Calculated properties

Formula  System  Method  Remark  Ground-state intrinsic atomic orbital (IAO) charge on the aluminum atom [e]
amorphous Al2O3 film on amorphous In3GaZn2O8  Al atom (bonded to 5 O at 1.74 to 2.06 Å; 3.5 Å from the defect's centre; 2.1 Å into the amorphous Al2O3 from the interface) at an O vacancy with added S (charge +4; 1.3 Å into the amorphous In3GaZn2O8 from the interface) in a stack  DFT-HSE06  one small model of the interface; includes a wider rearrangement of the stack; atoms move off their sites; the passivant doesn't stay bonded at the defect  1.35